First-principles data

Task: estimate the DFT-LDA result for a zinc dopant on a gallium site in InGaAsSb (R3m) ((0001) biaxial strain ε<sub>∥</sub> = +1.5% (ordered-cell indexing), 14.3% Zn).
Answer: density of states N(E) averaged over approximately E<sub>F</sub> ± 0.4 eV 0.156 states/eV per atom